First-principles data

Crystal & Symmetry & System & Theory & Largest Lu–ligand distance in the first coordination shell [Å] & Mean transverse normal strain [%] \\
\hline
LaLuO3 & #12 & uniaxial strain ε = +0.75% along [010] & DFT (PBE) & 2.241 & -0.249 \\